[r2SCAN meta-GGA] palladium platinum germanide PdPtGe2 (#11): unscreened free-electron (Drude) plasma energy = 4.74 eV, smallest principal Drude plasma energy ħω_p = 4.16 eV, lowest plasmon energy = 18.14 eV, solar energy absorption of an opaque layer = 44 %, daylight transmittance of a 10 nm film = 21 %, width of the hyperbolic frequency range = 0.00 eV
[r2SCAN meta-GGA] V4AuC2S (#187): shortest V–C bond length = 2.00 Å, shortest V–S bond length = 2.40 Å, shortest V–Au bond length = 2.81 Å